Calculated properties

hydroxylated ($\bar{1}$11) surface of monoclinic HfO$_{2}$ (2.3 terminal OH/nm², 2.3 bridging OH/nm², 2.3 H$_{2}$O/nm²), N atom (in C4H13N2Si; bonded to 2 C and Si) of the adsorbed product of the step O-H* + SiH(NMe2)3 → O-SiH(NMe2)2* + HNMe2, 0.76 nm⁻² coverage by r2SCAN ΔSCF on r2SCAN+rVV10 geometries (remark: its lab check passed, but had no case like this; the product may have lower forms) → E$_{B}$(N 1s) (adsorbate-free surface E$_{vac}$ = 0, calibrated to one experimental line) 403.52 eV
(0001) surface of β-Si$_{3}$N$_{4}$ with NH$_{2}$ and NH coverages of 6.0 and 6.0 nm⁻², N atom (in a molecule with no bond to the surface; bonded to 2 C and Ta; N-C 1.45 to 1.46 Å, N-Ta 1.98 Å) of intact adsorbed Ta(NMe2)5, 0.67 nm⁻² coverage by PBEsol ΔSCF on r2SCAN+rVV10 geometries (remark: its lab check passed, but had no case like this) → E$_{B}$(N 1s) (adsorbate-free surface E$_{vac}$ = 0, calibrated to one experimental line) 402.46 eV, binding energy offset of the nitrogen 1s photoemission peak from the substrate's own peak 1.91 eV